Si₀.₅Ge₀.₅(100)(2×1) with one H at each end of every dimer, after taking up 2.4 × 10¹⁴ HF/cm², recoil ejection of H from the surface, 1.22 nm² slab at 0 K, H launched along the outward normal from 1.66 Å below the top atom, 1 bond to substrate Ge / r²SCAN (remark: Bader's method divides the host's own bonds unreliably) / mean Bader charge on the bonded Ge neighbors before the kick 0.09 e